Within r²SCAN+rVV10, Y<sub>2</sub>BiSb(10-11) (R-3m, #166) (terminated by a half-occupied layer of Sb over Y) is found to have an outer atoms move out from slab middle (Sb) of 0.02 Å.
Within r²SCAN+U, LTO La<sub>2</sub>NiO<sub>4</sub>(010) (terminated by O over La) is found to have an outer atoms move out from slab middle (O) of 0.00 Å.
Cd<sub>3</sub>Se<sub>2</sub>S(010) (Cc, #9) (terminated by Cd<sub>2</sub>SeS over Cd<sub>2</sub>Se<sub>2</sub>) was studied in r²SCAN+rVV10, where its outer atoms move out from slab middle (Se) equals 0.24 Å, its outer atoms move out from slab middle (Cd) equals -0.49 Å and its outer atoms move out from slab middle (S) equals 0.13 Å.
Zn<sub>2</sub>WO<sub>4</sub>(24-1) (C2/c, #15) (terminated by a half-occupied layer of O over Zn, ZnWO<sub>2</sub>, a half-occupied layer of O and 2 O) was studied in r²SCAN+U, where its outer atoms move out from slab middle (O) equals 0.13 Å.
Within r2SCAN, Y<sub>3</sub>FeGa<sub>3</sub>Ge<sub>2</sub>(10-10) (P-62m, #189) (terminated by Y over Ge) is found to have an outer atoms move out from slab middle (Y) of -0.13 Å.
Zn<sub>2</sub>SnGeN<sub>4</sub>(010) (Pmn2<sub>1</sub>, #31) (terminated by Zn<sub>2</sub>N<sub>2</sub> over SnGeN) was studied in r2SCAN, where its outer atoms move out from slab middle (N) equals -0.01 Å and its outer atoms move out from slab middle (Zn) equals -0.27 Å.
Within r2SCAN, chalcopyrite ZnSiP<sub>2</sub>(101) (terminated by a half-occupied layer of P over Zn) is found to have an outer atoms move out from slab middle (P) of -0.29 Å.
Within r2SCAN, Mn<sub>3</sub>GeC(101) (I4/mcm, #140) (terminated by a half-occupied layer of C over Mn) is found to have an outer atoms move out from slab middle (C) of -0.26 Å.
CsCl-type SmZn(110) (terminated by SmZn over SmZn) was studied in r2SCAN, where its outer atoms move out from slab middle (Sm) equals 0.00 Å and its outer atoms move out from slab middle (Zn) equals -0.18 Å.
Mg<sub>2</sub>Mn(PO<sub>4</sub>)<sub>2</sub>(13-1) (P2<sub>1</sub>/c, #14) (terminated by O over O, O and O) was studied in r²SCAN+U, where its outer atoms move out from slab middle (O) equals -0.28 Å.
Within r2SCAN, NbRhPt<sub>4</sub>(110) (Cmmm, #65) (terminated by a half-occupied layer of Rh over Pt) is found to have an outer atoms move out from slab middle (Rh) of -0.25 Å.
Within r2SCAN, MgAu<sub>2</sub>F<sub>8</sub>(001) (P2<sub>1</sub>/c, #14) (terminated by F over F and Au) is found to have an outer atoms move out from slab middle (F) of 0.16 Å.
Within r2SCAN, β-LiGaO<sub>2</sub>(110) (terminated by LiO over Li) is found to have an outer atoms move out from slab middle (O) of 0.09 Å and an outer atoms move out from slab middle (Li) of 0.08 Å.
C<sub>26</sub>H<sub>28</sub>CdN<sub>4</sub>O<sub>8</sub>(10-1) (P-1, #2) (terminated by H (out of HO) over H (out of CH<sub>3</sub>), C, CH, C (out of CH), H (out of CH), C, CH<sub>2</sub> (out of CH<sub>3</sub>), O, H, CH, O (out of HO) and CH<sub>4</sub>N) was studied in r²SCAN+rVV10, where its outer atoms move out from slab middle (H) equals -0.10 Å.
Within r²SCAN+rVV10, Ba<sub>2</sub>Sr<sub>3</sub>Sb<sub>4</sub>(100) (P2<sub>1</sub>/c, #14) (terminated by Sb over Ba) is found to have an outer atoms move out from slab middle (Sb) of -0.12 Å.
Hf<sub>3</sub>NbC<sub>4</sub>(01-12) (R-3m, #166) (terminated by a half-occupied layer of Hf over 2 C) was studied in r2SCAN, where its outer atoms move out from slab middle (Hf) equals -0.14 Å.
SmPdP(0001) (P6<sub>3</sub>/mmc, #194) (terminated by a half-occupied layer of Sm over PdP) was studied in r2SCAN, where its outer atoms move out from slab middle (Sm) equals -0.38 Å.
Within r2SCAN, Rb<sub>3</sub>PO<sub>4</sub>(100) (Pnma, #62) (terminated by O over 2 Rb) is found to have an outer atoms move out from slab middle (O) of -0.14 Å.
Within r²SCAN+rVV10, orthorhombic PbCl<sub>2</sub>(101) (terminated by Cl over Pb) is found to have an outer atoms move out from slab middle (Cl) of 0.07 Å.
AlGeO<sub>3</sub>(10-10) (P-31m, #162) (terminated by AlO<sub>2</sub> over Ge<sub>2</sub>O<sub>2</sub>) was studied in r2SCAN, where its outer atoms move out from slab middle (Al) equals -0.22 Å and its outer atoms move out from slab middle (O) equals 0.06 Å.
Within r2SCAN, PrMoO<sub>4</sub>Br(001) (P-1, #2) (terminated by Br over O) is found to have an outer atoms move out from slab middle (Br) of -0.23 Å.
Within r2SCAN, LaNiBN(100) (P4/nmm, #129) (terminated by LaNiBN over LaNiBN) is found to have an outer atoms move out from slab middle (La) of -0.01 Å, an outer atoms move out from slab middle (Ni) of -0.26 Å, an outer atoms move out from slab middle (B) of -0.09 Å and an outer atoms move out from slab middle (N) of -0.10 Å.
Within r2SCAN, Ba<sub>3</sub>Bi<sub>2</sub>TeO<sub>9</sub>(0001) (P-3c1, #165) (terminated by a half-occupied layer of Te over 3 O) is found to have an outer atoms move out from slab middle (Te) of 0.01 Å.
Within r2SCAN, Nb<sub>2</sub>MoRh(001) (P4/mmm, #123) (terminated by a half-occupied layer of Rh over Nb) is found to have an outer atoms move out from slab middle (Rh) of -0.27 Å.